methylated amorphous SiO2 with 2.8 Si-CH3/nm² and 1.4 OH/nm² (model of SiOCH), reaction O-[C4H12NSi]* + HfCl4 → O-HfCl3* + [C4H12NSi]Cl at a full inhibitor layer of bis(dimethylamino)dimethylsilane (bound by SiMe2(NMe2)2 + H* → SiC4H12N* + C2H7N; 0.7 per nm²), lateral cell area: 1.45 nm²
functional: r2SCAN+rVV10
remark: not checked against measurements; one patch of a glass that a learned potential made; the slab may have a lower form
energy of the transition state with respect to the separated reactants: 1.33 eV
Ea from the adsorbed state: 1.81 eV
ΔEr for forming the adsorbed products from the non-interacting reactants: -0.61 eV
energy of the separated products relative to the separated reactants: 0.16 eV

a-Si3N4 with 4.3 NH2/nm² and 4.3 NH/nm², reaction [C5H7O2]* + Ru(tmm)(CO)3 → [C5H7O2]Ru(tmm)(CO)2* + CO (Ru(tmm)(CO)3 = tricarbonyl(trimethylenemethane)ruthenium) at a full inhibitor layer of acetylacetone (enol) (bound by Hacac + NH2* → C5H7O2* + NH3; 3.4 per nm²), lateral cell area: 1.16 nm²
functional: rev-vdW-DF2//r2SCAN+rVV10
remark: not checked against measurements; from a constrained structure, not a true saddle; its edge-sharing tetrahedra may be unusually reactive; one patch of a glass that a learned potential made; the slab has a lower form
energy of the transition state with respect to the separated reactants: 1.43 eV
Ea from the adsorbed state: 1.85 eV